DFT results

CuGeAsTe (space group R3m), (0001) surface / RPBE (remark: on the As side of (0001), nearest to As) / dissociative chemisorption energy of CO<sub>2</sub> with fragments on neighbouring sites at the RPBE level: 2.04 eV
BaYCuS3 (space group Cmcm), (010) surface / RPBE (remark: on (010), C nearest to Ba, O to Ba and S) / dissociative chemisorption energy of CO<sub>2</sub> with fragments on neighbouring sites at the RPBE level: 1.93 eV
ErAu2 (space group I4/mmm), (110) surface / RPBE (remark: on (110), C next to Er, O to Au and Er) / dissociative chemisorption energy of CO<sub>2</sub> with fragments on neighbouring sites at the RPBE level: 0.84 eV
lithium iron gallium oxide Li<sub>2</sub>FeGaO<sub>4</sub> (space group P2/m, #10), (111)-oriented surface / RPBE (remark: on (111), C nearest to Ga, O to Fe) / dissociative chemisorption energy of CO<sub>2</sub> with fragments on neighbouring sites at the RPBE level: 2.64 eV
Lu<sub>2</sub>CoGa<sub>3</sub> intermetallic (space group P-3m1, #164), (01-11)-oriented surface / RPBE (remark: on (01−11), next to Co and Lu) / dissociative chemisorption energy of CO<sub>2</sub> with fragments on neighbouring sites at the RPBE level: -2.07 eV
LuNiGa2 (space group Cmcm), (010) surface / RPBE (remark: on (010), C next to Lu, O to Ga and Lu) / dissociative chemisorption energy of CO<sub>2</sub> with fragments on neighbouring sites at the RPBE level: -1.74 eV
cadmium tin arsenide Cd<sub>2</sub>SnAs<sub>4</sub> (space group Pnma, #62), (001)-oriented surface / RPBE (remark: on (001), C nearest to Cd, O to As and Cd) / dissociative chemisorption energy of CO<sub>2</sub> with fragments on neighbouring sites at the RPBE level: 1.81 eV
HoGa<sub>2</sub> (holmium digallide) (space group P6/mmm, #191), (10-11)-oriented surface / RPBE (remark: on (10−11), C nearest to Ga, O to Ga and Ho) / dissociative chemisorption energy of CO<sub>2</sub> with fragments on neighbouring sites at the RPBE level: -1.00 eV
CaRhCu intermetallic (space group Pnma, #62), (101)-oriented surface / RPBE (remark: on (101), C next to Rh, O to Ca and Cu) / dissociative chemisorption energy of CO<sub>2</sub> with fragments on neighbouring sites at the RPBE level: -1.64 eV
ordered In<sub>0.75</sub>Ga<sub>0.25</sub>Bi (space group P-43m, #215), (110)-oriented surface / RPBE (remark: on the InGaBi2 side of (110), C nearest to Ga, O to Bi and Ga) / dissociative chemisorption energy of CO<sub>2</sub> with fragments on neighbouring sites at the RPBE level: 1.36 eV
platinum selenide PtSe<sub>4</sub> (space group P2<sub>1</sub>/c, #14), (100)-oriented surface / RPBE (remark: on (100), nearest to Se) / dissociative chemisorption energy of CO<sub>2</sub> with fragments on neighbouring sites at the RPBE level: 2.67 eV
BaPtGe3 (space group I4mm), (100) surface / RPBE (remark: on (100), C nearest to Ge, O to Ba and Ge) / dissociative chemisorption energy of CO<sub>2</sub> with fragments on neighbouring sites at the RPBE level: -0.01 eV